Calculated properties

DFT-r2SCAN predicts that polar orthorhombic (Pca21) Hf0.5Zr0.5O2 with Ga on 12.5% of the cation sites and compensating vacancies on 3.12% of the O sites ((111) film at 0% biaxial strain, one quasi-random Hf14Zr14Ga4O62 cell, single domain, axis 1 the long one and 3 along the polarization as counted from fluorite) (remark: not checked against measurements; the polar phase is strongly distorted) has a piezoelectric constant e33 of -1.24 C/m², a piezoelectric constant e31 of -1.70 C/m², a piezoelectric constant e32 of -1.53 C/m², a piezoelectric constant e15 of -0.18 C/m² and a piezoelectric constant e24 of 0.54 C/m². HSE06 on r²SCAN geometries gives an O atom (bonded to 2 In and 1 Ga at 1.83 to 2.18 Å) in reduced-density amorphous InGaZnO4 (ρ = 5.24 g cm⁻³) (defect-free, quenched sample 4) (remark: such values missed their lab check; a learned potential made the glass) a quadrupole coupling C_Q of ¹⁷O of 5.50 MHz. DFT-HSE06 predicts that V_O defect in the interface region of a-Al2O3 on a-In3GaZn2O8 (4.2 Å into the amorphous Al2O3 from interface 1, at a site bonded to 3 Al) (remark: one site in one model) has a net spin moment (charge state +2) of 0.00 μB and a shortest distance across the vacancy, Al-Al (charge state +2) of 3.13 Å. transition-state theory on ωB97M(2)//PBE0-D3(BJ) predicts that the gas-phase reaction RuCpEt(CO)2 + H2O → RuEt(OH)(CO)2 + CpH (remark: not checked against measurements; the saddle lies below the separated products; the barrier from the reactants' complex may be much higher) has a log10 of the rate per molecule in s⁻¹ under 100 Pa of the co-reactant (200 °C) of -14.7, a log10 of the rate per molecule in s⁻¹ under 100 Pa of the co-reactant (300 °C) of -11.7 and a log10 of the rate per molecule in s⁻¹ under 100 Pa of the co-reactant (400 °C) of -9.6.